First-principles data

formula & space group & system & method & density of states within about 0.2 eV of the Fermi energy [states/eV per atom] & avg. Fermi velocity vF [10⁵ m/s] & spin polarization near the Fermi level [%] & max. atomic spin moment ms [Bohr magnetons] \\
\hline
Co3Ni & #187 & at p = 8 GPa & mBEEF & 0.724 & 3.855 & -65.12 & 1.788 \\